Computed values

1. Hg$_5$Se$_2$Te$_3$ (I$\bar{4}$m2, tetragonal), (100) surface, 4.5 Å film: HSE E$_{vac}$ − E$_{CBM}$ 3.79 eV
2. CdZn$_3$O$_4$ (P2$_1$, monoclinic), neutral vacant oxygen site (Va$_{\mathrm{O}}$) (site 3 of 4), 32-atom cell, from the pure elements: GGA-PBEsol formation energy E$_f$ 2.67 eV
3. Ba$_3$Se$_2$Po (P$\bar{3}$m1, trigonal): GGA-PBEsol (remark: without LO-TO splitting) maximum zone-center phonon frequency (no LO-TO splitting) 145 cm-1
4. Yb$_3$LuO$_4$Cl$_4$ (Pm, monoclinic): HSE06+D3(BJ) (remark: doubtful: it includes the strain energy of another functional's geometry) excess enthalpy over a mechanical mixture of R$\bar{3}$m YbOCl and R$\bar{3}$m LuOCl 0.021 meV atom⁻¹
5. Pb3S2Se (P21/m), (010) surface, 4.2 Å film: HSE theoretical energy band gap 2.33 eV
6. Ca2Pt7GaP3 (F222), S substituting for P (4-fold site), 1 in 12: HSE electronic density of states near the Fermi level (within about 0.4 eV) 0.241 states/eV per atom
7. Ba$_2$LaRhO$_6$ (Fm$\bar{3}$m, cubic), nitrogen substituting for oxygen (N$_{\mathrm{O}}$), 1 in 18: r²SCAN electronic density of states near the Fermi level (within about 0.4 eV) 0.282 states/eV per atom, spin polarisation near the Fermi level -75.13 %, net magnetic moment of the simulation cell (spin only) 6.999 Bohr magnetons, highest spin magnetic moment among all atomic sites 1.092 Bohr magnetons
8. SnW$_2$MoS$_8$ (P$\bar{6}$m2, hexagonal), niobium substituting for molybdenum (Nb$_{\mathrm{Mo}}$), 1 in 4: r²SCAN+D3(BJ) unit-cell edge length a 3.282 Å, unit-cell parameter c 24.49 Å, ⟨d⟩ from the doped site to its 6 NNs 2.456 Å, change in average atomic volume 0.150 %